Computed values

- C7H11Cl4N2Sb (space group C2/c): r2SCAN+rVV10 shifted to the HSE06 gap photon energy at which the direct absorption coefficient reaches 1 μm⁻¹ 4.27 eV, computed absorption threshold measured from the band-gap energy 0.15 eV, photon energy at which the direct absorption coefficient reaches 10 μm⁻¹ 4.32 eV, direct contribution to the absorption coefficient at 589 nm 0.00 per μm, maximum theoretical PV efficiency for a 0.5-micrometer-thick absorber (direct absorption only) 0.0 %
- F<sub>4</sub>H<sub>2</sub>Mg<sub>3</sub>O<sub>2</sub> (space group Pnnm): r2SCAN shifted to the HSE06 gap photon energy at which the direct absorption coefficient reaches 1 μm⁻¹ 7.92 eV, computed absorption threshold measured from the band-gap energy 0.06 eV, photon energy at which the direct absorption coefficient reaches 10 μm⁻¹ 9.03 eV, direct contribution to the absorption coefficient at 589 nm 0.00 per μm, maximum theoretical PV efficiency for a 0.5-micrometer-thick absorber (direct absorption only) 0.0 %
- cesium rubidium bismuth chloride (Cs<sub>2</sub>RbBi<sub>2</sub>Cl<sub>9</sub>) (space group P321): r2SCAN+rVV10 shifted to the HSE06 gap photon energy at which the direct absorption coefficient reaches 1 μm⁻¹ 3.96 eV, computed absorption threshold measured from the band-gap energy 0.03 eV, photon energy at which the direct absorption coefficient reaches 10 μm⁻¹ 4.24 eV, direct contribution to the absorption coefficient at 589 nm 0.00 per μm, maximum theoretical PV efficiency for a 0.5-micrometer-thick absorber (direct absorption only) 0.0 %
- Pb2ThF8 (space group C2/m): r2SCAN+rVV10 shifted to the HSE06 gap photon energy at which the direct absorption coefficient reaches 1 μm⁻¹ 6.69 eV, computed absorption threshold measured from the band-gap energy 0.17 eV, photon energy at which the direct absorption coefficient reaches 10 μm⁻¹ 7.03 eV, direct contribution to the absorption coefficient at 589 nm 0.00 per μm, maximum theoretical PV efficiency for a 0.5-micrometer-thick absorber (direct absorption only) 0.0 %
- cesium rubidium beryllium bromide (CsRbBe<sub>2</sub>Br<sub>6</sub>) (space group C2/c): r2SCAN+rVV10 shifted to the HSE06 gap photon energy at which the direct absorption coefficient reaches 1 μm⁻¹ 6.05 eV, computed absorption threshold measured from the band-gap energy 0.39 eV, photon energy at which the direct absorption coefficient reaches 10 μm⁻¹ 6.66 eV, direct contribution to the absorption coefficient at 589 nm 0.00 per μm, maximum theoretical PV efficiency for a 0.5-micrometer-thick absorber (direct absorption only) 0.0 %
- Al<sub>2</sub>N<sub>8</sub>Si<sub>2</sub>Sr<sub>5</sub> (space group Pbcn): r2SCAN shifted to the HSE06 gap photon energy at which the direct absorption coefficient reaches 1 μm⁻¹ 3.87 eV, computed absorption threshold measured from the band-gap energy 0.16 eV, photon energy at which the direct absorption coefficient reaches 10 μm⁻¹ 4.41 eV, direct contribution to the absorption coefficient at 589 nm 0.00 per μm, maximum theoretical PV efficiency for a 0.5-micrometer-thick absorber (direct absorption only) 0.3 %
- La<sub>3</sub>O<sub>14</sub>Sb<sub>3</sub>Zn<sub>2</sub> (space group R-3m): r2SCAN shifted to the HSE06 gap photon energy at which the direct absorption coefficient reaches 1 μm⁻¹ 4.77 eV, computed absorption threshold measured from the band-gap energy 0.77 eV, photon energy at which the direct absorption coefficient reaches 10 μm⁻¹ 5.33 eV, direct contribution to the absorption coefficient at 589 nm 0.00 per μm, maximum theoretical PV efficiency for a 0.5-micrometer-thick absorber (direct absorption only) 0.0 %
- cesium calcium uranium oxide (Cs<sub>2</sub>CaU<sub>2</sub>O<sub>7</sub>) (space group I4/mmm): r2SCAN+U shifted to the HSE06 gap photon energy at which the direct absorption coefficient reaches 1 μm⁻¹ 4.43 eV, computed absorption threshold measured from the band-gap energy 0.68 eV, photon energy at which the direct absorption coefficient reaches 10 μm⁻¹ 5.46 eV, direct contribution to the absorption coefficient at 589 nm 0.00 per μm, maximum theoretical PV efficiency for a 0.5-micrometer-thick absorber (direct absorption only) 0.1 %
- BaMnSi2S6 (space group C2/c): r2SCAN shifted to the HSE06 gap photon energy at which the direct absorption coefficient reaches 1 μm⁻¹ 3.42 eV, computed absorption threshold measured from the band-gap energy 0.28 eV, photon energy at which the direct absorption coefficient reaches 10 μm⁻¹ 4.07 eV, direct contribution to the absorption coefficient at 589 nm 0.00 per μm, maximum theoretical PV efficiency for a 0.5-micrometer-thick absorber (direct absorption only) 1.6 %
- barium orthotitanate (Ba<sub>2</sub>TiO<sub>4</sub>) (space group P2<sub>1</sub>/c): r2SCAN shifted to the HSE06 gap photon energy at which the direct absorption coefficient reaches 1 μm⁻¹ 5.93 eV, computed absorption threshold measured from the band-gap energy 0.19 eV, photon energy at which the direct absorption coefficient reaches 10 μm⁻¹ 6.27 eV, direct contribution to the absorption coefficient at 589 nm 0.00 per μm, maximum theoretical PV efficiency for a 0.5-micrometer-thick absorber (direct absorption only) 0.0 %
- RbYNiCl6 (space group P312): r2SCAN+U+rVV10 shifted to the HSE06 gap photon energy at which the direct absorption coefficient reaches 1 μm⁻¹ 5.00 eV, computed absorption threshold measured from the band-gap energy 0.33 eV, photon energy at which the direct absorption coefficient reaches 10 μm⁻¹ 5.08 eV, direct contribution to the absorption coefficient at 589 nm 0.00 per μm, maximum theoretical PV efficiency for a 0.5-micrometer-thick absorber (direct absorption only) 0.0 %
- low-temperature 4H-strontium manganite: r2SCAN+U shifted to the HSE06 gap photon energy at which the direct absorption coefficient reaches 1 μm⁻¹ 3.82 eV, computed absorption threshold measured from the band-gap energy 0.27 eV, photon energy at which the direct absorption coefficient reaches 10 μm⁻¹ 3.93 eV, direct contribution to the absorption coefficient at 589 nm 0.00 per μm, maximum theoretical PV efficiency for a 0.5-micrometer-thick absorber (direct absorption only) 0.3 %
- CaNi<sub>2</sub>O<sub>8</sub>P<sub>2</sub> (space group C2/c): r2SCAN+U shifted to the HSE06 gap photon energy at which the direct absorption coefficient reaches 1 μm⁻¹ 4.95 eV, computed absorption threshold measured from the band-gap energy 0.43 eV, photon energy at which the direct absorption coefficient reaches 10 μm⁻¹ 5.47 eV, direct contribution to the absorption coefficient at 589 nm 0.00 per μm, maximum theoretical PV efficiency for a 0.5-micrometer-thick absorber (direct absorption only) 0.0 %
- As<sub>2</sub>O<sub>9</sub>Te<sub>2</sub> (space group Cc): r2SCAN shifted to the HSE06 gap photon energy at which the direct absorption coefficient reaches 1 μm⁻¹ 4.67 eV, computed absorption threshold measured from the band-gap energy 0.21 eV, photon energy at which the direct absorption coefficient reaches 10 μm⁻¹ 4.91 eV, direct contribution to the absorption coefficient at 589 nm 0.00 per μm, maximum theoretical PV efficiency for a 0.5-micrometer-thick absorber (direct absorption only) 0.0 %
- AuIrO<sub>8</sub>S<sub>2</sub> (space group C2/m): r2SCAN shifted to the HSE06 gap photon energy at which the direct absorption coefficient reaches 1 μm⁻¹ 3.56 eV, computed absorption threshold measured from the band-gap energy 0.34 eV, photon energy at which the direct absorption coefficient reaches 10 μm⁻¹ 4.15 eV, direct contribution to the absorption coefficient at 589 nm 0.00 per μm, maximum theoretical PV efficiency for a 0.5-micrometer-thick absorber (direct absorption only) 1.1 %
- C<sub>22</sub>H<sub>30</sub>N<sub>12</sub>O<sub>8</sub>Zn (space group P-1): r2SCAN+rVV10 shifted to the HSE06 gap photon energy at which the direct absorption coefficient reaches 1 μm⁻¹ 4.51 eV, computed absorption threshold measured from the band-gap energy 0.05 eV, photon energy at which the direct absorption coefficient reaches 10 μm⁻¹ 4.54 eV, direct contribution to the absorption coefficient at 589 nm 0.00 per μm, maximum theoretical PV efficiency for a 0.5-micrometer-thick absorber (direct absorption only) 0.0 %